TlHg2MoF6 in Immm / HSE06 / max. abs. magnetic moment per Mo atom (within atomic spheres) 0.53 μB